## Pb2TeS [P4/mmm]
DFT-PBE results
remark: doubtful: the cell and its end members may not have kept one structure
enthalpy of mixing ΔH_mix from the Fm-3m end members PbTe and PbS: 83.52 meV atom⁻¹